Calculated properties

At the optPBE-vdW level, a neutral antimony antisite on the arsenic site in In7As2Sb5 (space group C2/m, No. 12) (42-atom cell, from the pure elements) (remark: doubtful: it includes the strain energy of another functional's geometry) shows a formation energy of 0.3 eV.